DFT-PBEsol gives the Cd_Bi defect (next to 8 Bi and 4 Sr) in ordered Sr0.5Ca0.5Bi3 (space group No. 123) (sublattice concentration 1/24) (remark: doubtful) an energy of substitution of 0.28 eV.
DFT (r2SCAN) gives the Ca_K defect (12-fold site) in Ruddlesden-Popper K3Zn2F7 (sublattice concentration 1/6) an energy of substitution of 0.57 eV.
hybrid DFT (HSE06) predicts that Ni substituting for Co in La5CoSn (space group P4/mmm) (1 in 4) has an energy of substitution of -0.95 eV.
DFT-PBEsol predicts that the Cu_Mg defect in inverse spinel MgIn2O4 (space group No. 74) (sublattice concentration 1/4) has an energy of substitution of 5.11 eV.
MACE-MPA-0 (machine-learned potential) predicts that the Nb_Mo defect in tantalum tungsten molybdenum selenide (TaWMo2Se8) (space group No. 44) (sublattice concentration 1/4) (remark: doubtful: it includes the strain energy of another functional's geometry) has an energy of substitution of -0.37 eV.
DFT-PBEsol predicts that the Nb_Zr defect in Zr2IrCo intermetallic (space group No. 123) (sublattice concentration 1/16) (remark: not the ground state) has an energy of substitution of 0.95 eV.
PET-OMat-S+D3(BJ) (machine-learned potential) predicts that the In_Sc defect in ScSb3S6 (space group No. 11) (sublattice concentration 1/4) has an energy of substitution of 3.99 eV.
DFT-PBEsol predicts that the Cl_Se defect (site 2 of 2) in sodium chromium selenide (NaCrSe2) (space group No. 160) (sublattice concentration 1/14) has an energy of substitution of -0.12 eV.
PET-OMat-S (machine-learned potential) gives the Co_Ir defect in skutterudite IrAs3 (sublattice concentration 1/8) an energy of substitution of 0.56 eV.
DFT (LDA) predicts that the Pb_Sn defect in Sn2Si3C2Ge3 (space group No. 5) (sublattice concentration 1/6) (remark: doubtful: it includes the strain energy of another functional's geometry) has an energy of substitution of 0.72 eV.
r²SCAN+rVV10 gives the Sn_Al defect in silver cadmium aluminum telluride (AgCdAlTe3) (space group No. 8) (sublattice concentration 1/6) an energy of substitution of 1.42 eV.
hybrid DFT (HSE06) gives Y substituting for Sr in Sr2OsO6 (space group P-3) (1 in 6) (remark: doubtful: it includes the strain energy of another functional's geometry) an energy of substitution of -2.00 eV.
DFT-PBEsol gives Se substituting for P (site 1 of 3) in Ce2Fe12P7 (space group P-6) (1 in 14) an energy of substitution of 1.80 eV.
DFT (r2SCAN) predicts that the Pb_In defect (site 1 of 2) in yttrium indium oxide (Y9In3O2) (space group No. 164) (sublattice concentration 1/6) has an energy of substitution of 0.17 eV.
rVV10 predicts that the Sc_Sn defect in 4H-SnS2 (space group No. 186) (sublattice concentration 1/8) has an energy of substitution of -2.62 eV.
PET-OMat-S (machine-learned potential) predicts that the Bi_Ni defect in L12 Ni3Fe (space group No. 221) (sublattice concentration 1/24) has an energy of substitution of 2.24 eV.
DFT-PBEsol gives Y substituting for La in LaNi2O4 (space group C2/c) (1 in 4) (remark: doubtful: it relaxed to a cell whose proportions differ from the given one's by over 8%) an energy of substitution of -0.42 eV.
MS-PBEl gives the I_Te defect in palladium telluride (Pd2Te3) (space group No. 167) (sublattice concentration 1/18) (remark: doubtful: it includes the strain energy of another functional's geometry) an energy of substitution of 0.67 eV.
DFT-PBEsol gives the Ru_Rh defect in C15 LuRh2 (space group No. 227) (sublattice concentration 1/16) an energy of substitution of 0.67 eV.
r²SCAN+SOC gives the Ga_Al defect (3-fold site) in Ba3Al5 intermetallic (space group No. 194) (sublattice concentration 1/20) an energy of substitution of -0.50 eV.
MACE-MPA-0 (machine-learned potential) predicts that the Y_Ca defect (site 2 of 3) in SrCa6Mg2 intermetallic (space group No. 123) (sublattice concentration 1/24) has an energy of substitution of 0.45 eV.
DFT (r2SCAN) gives the Al_Sn defect in ordered Sn0.2Ge0.8 (space group No. 12) (sublattice concentration 1/6) an energy of substitution of -0.49 eV.
hybrid DFT (HSE06) gives the Re_Sr defect in scheelite-type SrMoO4 (space group No. 88) (sublattice concentration 1/4) an energy of substitution of 9.56 eV.
hybrid DFT (HSE06) gives the Si_As defect in La6As2P3Se (space group No. 2) (sublattice concentration 1/6) (remark: doubtful: it includes the strain energy of another functional's geometry) an energy of substitution of 2.43 eV.
PET-OMat-S (machine-learned potential) gives the Fe_In defect (site 3 of 3) in In6NPAs4 (space group No. 5) (sublattice concentration 1/24) an energy of substitution of 1.20 eV.
DFT (r2SCAN) predicts that Ti substituting for Sc (site 1 of 3) in Sc3GaAl4N8 (space group Cm) (1 in 6) has an energy of substitution of 1.32 eV.
optPBE-vdW predicts that the W_Bi defect in lanthanum bismuth oxide (La3BiO) (space group No. 166) (sublattice concentration 1/7) (remark: doubtful: it includes the strain energy of another functional's geometry) has an energy of substitution of 3.23 eV.
BEEF-vdW gives the Ag_Na defect in K2Na2SeTe (space group No. 99) (sublattice concentration 1/8) an energy of substitution of 1.23 eV.
hybrid DFT (HSE06) gives the Bi_Sb defect in K2Pb2AsSb (space group No. 156) (sublattice concentration 1/4) (remark: doubtful: it includes the strain energy of another functional's geometry) an energy of substitution of 0.25 eV.
DFT-PBEsol predicts that the S_As defect in wurtzite GaAs (space group No. 186) (sublattice concentration 1/24) (remark: doubtful) has an energy of substitution of 0.07 eV.
hybrid DFT (HSE06) predicts that the Cu_Zn defect in scandium zinc oxide (Sc2ZnO4) (space group No. 227) (sublattice concentration 1/4) (remark: doubtful: it includes the strain energy of another functional's geometry) has an energy of substitution of 2.52 eV.
hybrid DFT (HSE06) predicts that the Pb_In defect (site 6 of 7) in In7GaAs6Sb2 (space group No. 6) (sublattice concentration 1/14) has an energy of substitution of 1.32 eV.